When Va$_\text{Ca}^{×}$ in Mg$_5$Ca$_2$As$_3$N$_2$ [#139] (24-atom cell, from the pure elements) is calculated with SG4 (remark: doubtful: it includes the strain energy of another functional's geometry), the formation energy is 5.00 eV.